WSi2O6 (space group C2/c) was studied in r2SCAN+U (remark: elastically unstable), where its elastic stiffness constant C44 equals 10.0 GPa, its elastic stiffness constant C55 equals 58.9 GPa, its elastic stiffness constant C66 equals 41.0 GPa, its elastic stiffness constant C15 equals -0.3 GPa, its elastic stiffness constant C25 equals -14.8 GPa and its elastic stiffness constant C35 equals -9.9 GPa.

K3WF7 (space group Cm) was studied in r2SCAN+U, where its depth of the other spin channel's band edge below the valence band maximum equals 2.72 eV and its opposite-spin conduction band edge above the CBM equals 0.18 eV.

Within r²SCAN, rhombohedral Ba-Rh-Pt-Au compound Ba₆Rh₂PtAu (space group R3) is found to have a mean Bader charge on barium atoms of 1.06 e, a mean Bader charge on rhodium atoms of -1.72 e, a mean Bader charge on platinum atoms of -1.63 e and a mean Bader charge on gold atoms of -1.30 e.

YCoC (space group P4/mmm) was studied in r²SCAN, where its free-carrier plasma frequency equals 2.28 eV, its RMS Fermi velocity equals 2.92 ×10⁵ m/s, its interconnect figure of merit ρλ equals 30.2 ×10⁻¹⁶ Ω m², its lowest free-carrier plasma energy equals 1.73 eV, its Drude plasma energy (maximum over directions) equals 2.52 eV and its resistivity–mean free path product along the best axis equals 24.7 ×10⁻¹⁶ Ω m².

orthorhombic Bi₂O₂(SeO₄) (space group Ccce) was studied in GW (G₀W₀@r2SCAN), where its computed bandgap energy equals 3.9 eV.

Within r²SCAN, tetragonal lanthanum iridium zinc carbide La₂IrZnC (space group P4/mmm) is found to have an unscreened free-carrier plasma energy ħω_p of 4.29 eV, a lowest bare plasma energy over all polarisations of 4.06 eV, an energy of the lowest-lying plasmon of 8.14 eV, a −ε′/ε″ (633 nm) of 0.48, a solar absorptivity of the opaque material of 41 % and a daylight transmission at 10 nm thickness of 34 %.

Within r²SCAN, orthorhombic Cu-Au-In compound CuAuIn (space group Imma) is found to have an absorption cross section per unit volume of a small sphere in water from 400 to 700 nm of 16 μm²/μm³ and an absorption cross section per unit volume of a small sphere in water from 700 to 1350 nm of 3.2 μm²/μm³.

Within r²SCAN, monoclinic barium yttrium iridium oxide Ba₄YIr₃O₁₂ (space group C2/m) is found to have a computed direct band gap of 0.09 eV.

Within r²SCAN, cubic Sc-Mo-Mn compound ScMoMn₄ (space group F4̄3m) is found to have a V/N of 15 Å^3/atom.

trigonal LaAl(PO₄)₂ (space group P3̄) was studied in r²SCAN, where its shortest P–O distance equals 1.53 angstrom, its shortest Al–O distance equals 1.87 angstrom and its shortest La–O distance equals 2.65 angstrom.

Within r2SCAN shifted to the HSE06 gap, rhombohedral MgPt(BO₃)₂ (space group R3̄) is found to have an energy at which direct absorption first reaches 1 per micrometre of 4.29 eV, a computed E_onset − Eg of 0.18 eV, an energy at which direct absorption first reaches 10 per micrometre of 4.44 eV, a direct optical absorption coefficient α at λ = 589 nm of 0.00 per μm and a maximum theoretical PV efficiency for a 0.5-micrometer-thick absorber (direct absorption only) of 0.0 %.

Within r²SCAN, BaCu2BS4 (space group I-42m) (remark: metallic, and in good metals electrons carry most of the heat) is found to have a K/μ of 2.51, a speed of sound (longitudinal) of 5.04 km s⁻¹, a transverse wave speed cT of 2.57 km s⁻¹, an average sound velocity of 2.88 km s⁻¹, a T_Debye of 323 K and a glass limit of κ_lat of 0.80 W m⁻¹ K⁻¹.